compound & space group & case & theory & remark & result \\
\hline
ZnCa₅O₆ & C2/m & substitutional Ga impurity at the Zn site, site fraction 1/4 & SOGGA & - & net spin magnetisation per cell 1 Bohr magnetons; maximum atom-resolved spin moment 0.358 Bohr magnetons \\
IrLaSiP & P4/nmm & substitutional Co impurity at the Ir site, site fraction 1/8 & DFT-PBEsol & - & DOS within ~0.4 eV of EF 0.384 states/eV per atom \\
AgCsF₃ & Cmmm & neutral vacant F site (site 1 of 2), supercell size: 30 atoms & optPBE-vdW & - & DOS within ~0.4 eV of EF 0.278 states/eV per atom \\
Cd3Hg2STe4 & P1 & - & hybrid DFT (HSE06) & - & theoretical bandgap 0.71 eV \\
TiWSi & Pnma & neutral Si-on-W antisite, 24-atom cell, from the pure elements & PET-OMAD-S (machine-learned potential) & - & E_form 0.73 eV \\
TlCaSCl & R3m & 2D slab, thickness of 3 layers & optB88-vdW & doubtful & vacuum work function 7.10 eV \\
TiAg & - & (101) film, about 14 Å thick, with Au for the outermost Ag & DFT-PBEsol & - & average nearest-neighbor distance 2.780 Å; height difference Δz between the highest and lowest atoms 12.79 Å; nearest-neighbour distance from a substitution site to the rest of the slab 2.722 Å \\
ordered In₀.₅Ga₀.₅P₀.₃₇₅As₀.₆₂₅ & P3m1 & substitutional S impurity at the P site (next to 3 Ga and 1 In), site fraction 1/9 & hybrid DFT (HSE06) & doubtful & net spin magnetisation per cell 0.000 Bohr magnetons; maximum atom-resolved spin moment 0.000 Bohr magnetons \\
Ga₃PtMg₃Ge₂ & P-62m & - & DFT-PBEsol & - & V/N 17.5 Å³/atom \\
Ta4InC2As & P-6m2 & Sb substituting for As, 1 in 4 & r2SCAN+SOC & doubtful: it includes the strain energy of another functional's geometry & energy of substitution 1.86 eV \\
Nb₁₁Ti & P2/m & - & SOGGA11 & - & DOS within ~0.4 eV of EF 1.471 states/eV per atom \\
ordered NbSnS₃.₅Se₀.₅ & P3m1 & substitutional Bi impurity at the Nb site (next to 3 S and 3 Se), site fraction 1/6 & HSE06+D3(BJ) & - & energy of substitution 2.99 eV \\
HgCs & P-1 & substitutional Zn impurity at the Hg site (9-fold site), site fraction 1/16 & DFT-PBEsol & - & energy of substitution 0.79 eV \\
PdTiP & - & slab model of the (001) surface, thickness: approx. 11 Å, indexing: ordered cell, substitution: V for outermost Ti & WC & - & DOS within ~0.2 eV of EF 0.789 states/eV per atom; spin polarization near the Fermi level 4.52 %; maximum atom-resolved spin moment 1.967 Bohr magnetons \\
AgCu₂Au₂Ni₄ & Cm & - & EAM (force field) & - & shear modulus (VRH average) 28.70 GPa; Young's modulus E in the Hill approximation 79.65 GPa; ω_max(Γ) of the simulation cell 225.0 cm^-1; Ni₄Au₂Ag₃–Ni₄Au₂Cu₃ mixing energy (C2/m endmembers as reference) 9.001 meV atom⁻¹; Hill-averaged Poisson ratio 0.387; longitudinal wave speed cL in a polycrystal 3.617 km s⁻¹ \\
MgWRh6 & P4/mmm & neutral W-on-Rh antisite (site 1 of 2), 32-atom cell & HISS & - & DOS within ~0.4 eV of EF 0.461 states/eV per atom \\